First-principles data

* monoclinic Ni₂GeSi (111) surface (P2₁/m, No. 11), NSP calculation: r2SCAN+rVV10 WF 4.7 eV
* monoclinic Ca₂Pt₂Ga (111̄) surface (C2/c, No. 15): LDA WF 3.4 eV
* tetragonal Mg₂GeN₂ (110) surface (P4₂/mbc, No. 135): r²SCAN WF 4.2 eV
* rhombohedral Zr₅As₂Te₄ (0001) surface (R3̄m, No. 166): r2SCAN+D4 WF 5.2 eV
* CaPd4Sn2 (P42/mnm), (100) surface: r²SCAN WF 3.3 eV
* MgHf4N5 (C2/m), (201) surface: r²SCAN WF 2.7 eV
* tetragonal yttrium dialuminide (105) surface (I4₁/amd, No. 141): r²SCAN WF 4.2 eV
* orthorhombic BaPd₄B (001) surface (Pnma, No. 62): r²SCAN WF 2.9 eV